Calculated properties

| compound | space group | observed | method | remark | result |
|---|---|---|---|---|---|
| LaGd3O4Cl4 | Amm2 | - | r2SCAN | the magnetic order is undecided | maximum local magnetic moment 6.86 μ_B; saturation magnetisation μ_0M_s 0.00 T; energy gain of the FM state over the most stable alternative spin configuration -3 meV per magnetic atom |
| KMnSn | P4/nmm | - | PBE | - | maximum local magnetic moment 3.60 μ_B; saturation magnetisation μ_0M_s 0.00 T; magnitude of the spin polarisation of the Fermi-level density of states 0.0 %; energy gain of the FM state over the most stable alternative spin configuration -8 meV per magnetic atom |
| Rb2NbCl6 | I4/mmm | - | r2SCAN+rVV10 | - | maximum local magnetic moment 0.61 μ_B; saturation magnetisation μ_0M_s 0.00 T; energy gain of the FM state over the most stable alternative spin configuration -4 meV per magnetic atom |
| CrO2 (chromium dioxide) | C2/m | CrO2 (rutile, P42/mnm): saturation magnetisation 0.647 T (293 K) | r2SCAN+U | - | maximum local magnetic moment 1.95 μ_B; saturation magnetisation μ_0M_s 0.79 T; magnitude of the spin polarisation of the Fermi-level density of states 100 %; energy gain of the FM state over the most stable alternative spin configuration 22 meV per magnetic atom |